Simulation summary

compound	symmetry	case	method	metastable transition level ε(4+/3+) measured from the VBM [eV]	metastable transition level ε(3+/2+) measured from the VBM [eV]	metastable transition level ε(2+/+) measured from the VBM [eV]
rhombohedral LAO	No. 167	Si at the Al position complexed with N at the O position	r2SCAN meta-GGA	0.49	0.09	0.43